Simulation summary

| Crystal | Symmetry | Case | Method | Remark | Result | experiment |
|---|---|---|---|---|---|---|
| gas-phase dissociative ionization e⁻ + W(NtBu)2(NMe2)2 → W(NtBu)2(NMe2) + NMe2⁺ (rearranged) + 2 e⁻ | - | - | B2GP-PLYP-D3(BJ)//ωB97X-D3(BJ) | not checked against measurements | 0 K thermochemical threshold energy 9.61 eV | - |
| amorphous Ga2O3 | - | O atom (neighbours Ga at 1.82 Å (which has 5 O), Ga at 1.92 Å (5 O), Ga at 1.98 Å (5 O); 2.2 Å from the defect) at an O vacancy (charge 0; the missing O was bonded to 3 Ga; nearest metals Ga at 1.4 Å, Ga at 1.5 Å, Ga at 2.8 Å, Ga at 3.2 Å and Ga at 3.3 Å) | r2SCAN with a full core hole | such values missed their lab check; a learned potential made the glass | ΔE_onset (O K-edge XAS, relative to the same atom without the defect) 0.01 eV; defect-induced shift of the same atom's O K-edge absorption centroid -0.59 eV | - |
| Si(111) with one chemisorbed chlorine atom on every atop site | - | one impact of a neutral 25 eV Ar atom, incident along the surface normal, aim point 0.1 Å from the topmost Si, trajectory 0.10 Å from Cl (2.1 Å above the top) and 0.10 Å from a top Si, T = 0 K, at peak force on the projectile | RPBE on r2SCAN geometries | not checked against measurements; one trajectory, not a mean | potential energy U, with U = 0 for the slab at rest and the projectile infinitely far away 13.70 eV | - |
| aminated monoclinic HfO2(001), with 3.8 bridging NH2 and 3.8 bridging OH per nm², then modified (added HCl: 0.9 per nm²) | - | recoil ejection of Cl from the surface, 1.06 nm² slab at 0 K, Cl launched at 6.103 eV along the outward normal from 0.25 Å below the top atom, 1 bond to substrate Hf, single run | r2SCAN molecular dynamics | - | upward displacement of the Cl atom at 8.8 fs 0.50 Å; upward displacement of the Cl atom at 19.3 fs 1.07 Å; upward displacement of the Cl atom at 28.3 fs 1.52 Å; upward displacement of the Cl atom at 38.8 fs 2.02 Å; upward displacement of the Cl atom at 50.8 fs 2.56 Å | - |
| Si-on-Ga substitution near the SiO2/polar GaN interfaces | - | 3.3 Å deep in GaN from interface 1, the Ga-polar (0001) face of GaN in contact with SiO2, 4-fold N coordinated | TASK | one site in one model; the same calculation in HSE06 missed its lab check | effective correlation energy U (negative for negative-U behavior), charge state 0 0.99 eV | - |
| a bilayer of ZrSSe (S-Zr-Se from the bottom) on SnS2 in AbC AbC stacking | - | sites lettered from the bottom, anions in capitals, strained to a common lattice | rev-vdW-DF2 | not checked against measurements | electrostatic potential difference (vacuum above minus vacuum below) 43.5 mV; ω_shear (rigid layers) 19.3 1/cm; ω_LBM (rigid layers) 35.2 1/cm | - |
| 2H-AlN | - | Co on the Al site, charge 0, spin 2, about Cs symmetry, nucleus: Al with 4 N at 1.89 to 1.90 Å, 3.11 Å from the atom with the most spin, mean of 2 alike | DD-PBE0 on HSE06 geometries | the sign means little, as η is near 1 | ²⁷Al nuclear quadrupole coupling constant (NQCC) 1.33 MHz | - |
| (001)-oriented monoclinic ZrO2 after surface hydroxylation (7.5 × 10¹⁴ OH/cm² in bridging sites) | - | C atom (in C12H29N3Ta; bonded to 3 H and C; one of 7 alike) of the adsorbed product of the step O-H* + Ta(NtBu)(NEt2)3 → O-Ta(NtBu)(NEt2)2* + HNEt2, at a coverage of 0.93/nm² | PBEsol ΔSCF on r2SCAN+rVV10 geometries | not checked against measurements; the product may have lower forms | core-level C 1s binding-energy shift (relative to C bonded to 3 H and C in gaseous Ta(NtBu)(NEt2)3, C-C 1.53 Å) -0.34 eV | - |
| cyclo[CH(SiI3)CHCHCHCH]* on Si-terminated HfSi(210) (b < c < a setting) | - | - | detailed balance with unit sticking on r2SCAN+rVV10//rev-vdW-DF2 | the same calculation in rev-vdW-DF2 missed its lab check on binding energies | log10 of the desorption rate constant in s⁻¹ at 200 °C -8.5; log10 of the desorption rate constant in s⁻¹ at 300 °C -3.8; log10 of the desorption rate constant in s⁻¹ at 400 °C -0.5 | - |
| SiO2(101) surface (α-cristobalite) bearing 4.9 OH/nm² as single silanols | - | reaction O-SbCl2* + Se(SiMe3)2 → O-SbCl(Se(SiMe3))* + SiMe3Cl (ligand swap with a co-reactant; following O-H* + SbCl3 → O-SbCl2* + HCl; the grafted Sb is bonded to one O of the surface), 1.63 nm² supercell | transition-state theory on r2SCAN+rVV10 | not checked against measurements; a higher saddle may lie on the way | log10 k_ads→TS (k in s⁻¹) at 100 °C -4.5; log10 k_ads→TS (k in s⁻¹) at 200 °C -1.1; log10 k_ads→TS (k in s⁻¹) at 300 °C 1.1; log10 k_ads→TS (k in s⁻¹) at 400 °C 2.6 | - |
| cubic ordered Mg0.25Zn0.75Se | P-43m | C interstitial, ordered alloy | r²SCAN | - | nearest-neighbour distance dNN of C (neighbour: Se), charge +2 1.88 Å; nearest-neighbour distance dNN of C (neighbour: Se), charge 0 1.83 Å; nearest-neighbour distance dNN of C (neighbour: Se), charge -1 1.90 Å | - |
| cubic ZnS (F-43m) doped with I on 6.25% of the S sites (1.6×10²¹ cm⁻³) | - | periodic charge-neutral doping, pristine r2SCAN lattice constants, SOC not included | LAK on r2SCAN geometries | not checked against measurements | ΔE_VBM (doped minus undoped, host cores aligned) -0.029 eV; Bloch spectral weight of the VB edge 95 %; I character of the VBM 5.5 %; shift of the conduction band minimum on doping, referenced to the host atomic cores -0.136 eV; Bloch spectral weight of the CB edge 69 %; CBM weight on I 0.4 % | - |
| step HCOOH* → COOH* + H* on hfac-precovered Rh(111) (1.3 hfac/nm²) | - | 1.57 nm² cell, hfac: hexafluoroacetylacetonate | harmonic transition-state theory on optB88-vdW//rev-vdW-DF2 | the same calculation in rev-vdW-DF2 missed its lab check on clean surfaces' barriers; any barrier to entering the layer is left out | log10(sr) at 300 °C, with sr the reactive sticking coefficient without blocking by the layer -0.5 | - |
| clean Ta(110) single-crystal surface | - | ordered monolayer of the carboxylic acid C5H10O2 (R-COOH → RCOO* + ½ H2, R = butyl), surface density 3.72 molecules per nm², 2 in each cell | optB88-vdW on rev-vdW-DF2 geometries | not checked against measurements; a carboxylate has bent over, and binds through its carbon too | per-molecule reaction energy ΔEr (from the uncoated surface and gaseous reactant, ΔEr < 0 favorable) -3.86 eV | - |
| zinc-blende GaAs | - | Ag on the Ga site, N↑ − N↓ equivalent to 1 μB at q = -1 and 0 μB at q = -2 | DD-r2SCAN | - | charge-state transition level (2−/1−) referenced to the VBM 0.62 eV; charge-state transition level (2−/1−) under the CBM 0.73 eV | GaAs (F-43m): defect level above the valence band 0.238 eV (for Ag, acceptor, second of two levels) |
| elementary step N2H4* → NH2NH* + H* on Cl-covered Ir(111) with 7.8 preadsorbed Cl atoms per nm² | - | supercell area of 1.03 nm² | harmonic transition-state theory on RPBE//rev-vdW-DF2 | the barrier may be too high, as the path starts above the reactants' lowest state; the layer rearranges into a higher form than its reference, and a lower one may exist; the search may have missed a lower arrangement of the layer; any barrier to entering the layer is left out | log10(sr) at 300 °C, with sr the reactive sticking coefficient without blocking by the layer -11.3 | - |
| uncovered (110) face of tungsten | - | surface W atom (bonded to H and 10 W, and to C of the adsorbate; level with the adsorbate-free surface's top heavy atom; one of 2 alike) beside intact adsorbed MgCp2, at a coverage of 0.88/nm² | r2SCAN+rVV10 | partly dissociated, with a bond stretched by over 18% | r(W-H) 2.03 Å; minimum W–W bond length 2.65 Å; longest W-W bond distance 3.21 Å; d(W–C_ads) 2.29 Å | - |
| triclinic ordered GeSe0.25S0.75 | P-1 | Bi on the S site, ordered alloy, Wyckoff position 2i, coordinated by 3 Ge at an average distance of 2.43 Å | r2SCAN+rVV10 with HSE06 band edges | this method missed its lab check | maximum stable charge state, q_max 1 e; lowest stable charge state -1 e | - |
| gaseous Hf(OMe)4(NHMe2) | - | name: (dimethylamine)tetramethoxohafnium | binary-encounter-Bethe (BEB) theory on G0W0 levels//ωB97X-D3(BJ) | not checked against measurements | total ionisation cross section σ_ion for 10 eV electrons 0.130 Å²; total ionisation cross section σ_ion for 12 eV electrons 1.62 Å²; total ionisation cross section σ_ion for 15 eV electrons 4.47 Å²; total ionisation cross section σ_ion for 20 eV electrons 11.7 Å²; total ionisation cross section σ_ion for 30 eV electrons 22.3 Å²; total ionisation cross section σ_ion for 50 eV electrons 31.4 Å² | - |
| Al-terminated NiAl(100) slab carrying adsorbed Al(N(CH3)2)Cl2 | - | - | rev-vdW-DF2 | this method missed its lab check on binding energies | free energy of adsorption with harmonic vibrational contributions at 200 °C and 10 Pa -1.65 eV; free energy of adsorption with harmonic vibrational contributions at 300 °C and 10 Pa -1.36 eV; free energy of adsorption with harmonic vibrational contributions at 400 °C and 10 Pa -1.08 eV | - |
| 4H-SiC | - | C-site vacancy adjacent to Ge on the Si site, lowest formation energy configuration for each q | HSE06 | not checked against measurements | CTL (+2/+1) referenced to the valence band edge, cell volume changed hydrostatically by -1.5% 1.659 eV; CTL (+2/+1) referenced to the valence band edge, cell volume changed hydrostatically by +1.5% 1.695 eV; Fermi level above EV at which the stable charge state changes between +2 and +1, with +2% biaxial strain in the (001) plane 1.563 eV; CTL (+2/+1) from the valence band edge at -1% strain, [100] uniaxial loading, most favourable orientation 1.575 eV; CTL (+2/+1) from the valence band edge at +1% strain, [100] uniaxial loading, most favourable orientation 1.644 eV | - |
| bare θ-TaN(0001), ending in Ta | - | ordered monolayer of the phosphonic acid C8H19O3P (R-PO(OH)2 → RPO3H* + ½ H2, R = octyl) | BEEF-vdW on rev-vdW-DF2 geometries | not checked against measurements; the uncoated surface has a lower, rebuilt form; a small difference, which magnifies errors; at one density or more, a head's P has sunk onto the metal, so it's no plain phosphonate; at one density or more, a packing that reacted further is lower, so the layer may not last; at one density or more, a proton has passed between the heads, so the equation gives their average form | reaction energy per additional molecule as coverage goes from 3.36 to 3.84 nm⁻² (negative if favourable) -4.7 eV; reaction energy per additional molecule as coverage goes from 3.84 to 4.48 nm⁻² (negative if favourable) -2.2 eV | - |
| joint attack of H3PO4 and H3O⁺ in water that cleaves the Si–O bond of Si(OH)3-OGe(OH)3 (a molecular model of SiGe oxide) | - | microsolvated by 3 additional H2O, c(preassociated etchant) = 1 mol/L, associative path | PBE0-D3(BJ)/SMD//B3LYP-D4 | this method missed its lab check | overall free-energy barrier ΔG‡ (25 °C, largest climb from the reactants or any earlier minimum) 57.0 kJ/mol; log10 k (Eyring, per bond, k in s⁻¹, 25 °C, 1 M preassociated etchant) 2.8 | - |
| zinc-blende InP | F-43m | Be on In's site next to a vacancy of P, charge +2, atom: Be with 3 P at 2.14 Å, part of the defect | PBEsol ΔSCF on r2SCAN geometries | such values missed their lab check, which had only other elements; one k-point can split like atoms by about 0.3 eV | Be 1s BE shift referenced to the beryllium-on-indium defect with charge -1 0.94 eV | - |
| the reaction SiH2C(CH3)(NCH3)2* → Me-amd* + SiH2* on Ni/Si-terminated NiSi(010) (axes b < a < c) | - | Me-amd: N,N'-dimethylacetamidinate | harmonic transition-state theory on rev-vdW-DF2 | this method missed its lab check on barriers | log10 of the rate constant of the forward reaction in s⁻¹ at 200 °C 9.7; log10 of the rate constant of the forward reaction in s⁻¹ at 300 °C 10.3; log10 of the rate constant of the forward reaction in s⁻¹ at 400 °C 10.7; log10 of the site-normalized backward rate constant in s⁻¹ at unit coverages, 300 °C 1.9 | - |
| amorphous In-Ga-Zn-O (In:Ga:Zn = 5:1:3) | - | O atom (bonded to 1 Ga and 3 Zn; 3.16 Å from the defect) at an O vacancy holding one H (charge -1; as H on metal; the missing O was bonded to 2 In and 2 Zn; nearest metals Zn at 1.7 Å, Zn at 2.0 Å, In at 2.3 Å, In at 2.4 Å and Ga at 3.5 Å) | HSE06 on r2SCAN geometries | such values missed their lab check; a learned potential made the glass; it may ionize in a larger cell; metals trap two of the electrons, and in HSE06 such forms are almost never as stable as charge +1 | C_Q(¹⁷O) 3.50 MHz | - |
| In4AsP3 | P-43m | interstitial Fe, an ordered alloy | HSE06 | a lower state may be missing; this method missed its lab check on levels | FWHM at 300 K of the luminescence from hole capture by a centre of charge +1 0.25 eV | - |
| β-Si3N4(0001) with 6.0 Cl and 6.0 NH per nm² | - | band of the antisymmetric Si-N stretch of NH bonded to two Si (mixed with the bend of NH bonded to two Si; 9 modes per cell), 1.5 nm² surface cell | rev-vdW-DF2 | - | average bond length for the stretching mode 1.700 Å | - |
| the aqueous cleavage of the Si-O bond of Si(CH3)(OH)2-OSi(OH)3 (a cluster model of a low-k organosilicate) by F⁻ with NH4⁺ | - | 3 further explicit waters, etchant at 1 mol/L, its parts already together, associative path | ωB97M-V/C-PCM//B3LYP-D4 | this method missed its lab check | Gibbs free energy of the reactant complex relative to the separated reactants at 25 °C -1.5 kJ/mol; Gibbs free energy of the first transition state (Si-F bond formation) relative to the separated reactants at 25 °C 48.9 kJ/mol; free energy of the adduct intermediate relative to the isolated reactants at 25 °C 33.9 kJ/mol; ΔG of TS2 vs. separated reactants (Si–O cleavage, 25 °C) 57.8 kJ/mol; free energy of the product complex with respect to the isolated reactants at 25 °C 29.7 kJ/mol | - |
| [In(C2H4NO2)3](aq) | - | distorted octahedral, singlet, ligand bound by 3 amine N and 3 carboxyl O; ligand, in any protonation state: glycinate | B3LYP-D4/C-PCM with no outer waters | - | In-O(carboxy) bond length 2.200 Å; d_min(In–Namine) 2.264 Å; longest In–N_amine bond length 2.276 Å | - |
| the gas-phase oxidative addition CuI + CH3OH → CuH(CH3O)I | - | - | ωB97X-D3(BJ) | a species has a lower, rearranged form; a species is a high-lying triplet, not what would really form | partial charge on the product's copper atom (Hirshfeld scheme) 0.42 e | - |
| InMe3 adsorbed on bare Nb(110) | - | coverage 0.81 per nm², intact | r2SCAN+rVV10 | at best metastable, as a reacted form is lower in r2SCAN+rVV10 | minimum In-Nb distance between adsorbate In and surface Nb 2.89 Å; minimum C-Nb distance between adsorbate C and surface Nb 2.31 Å; minimum H-Nb distance between adsorbate H and surface Nb 2.16 Å; largest change in d(In–C) from the free to the adsorbed molecule 0.302 Å; largest change in d(C–H) from the free to the adsorbed molecule 0.050 Å | - |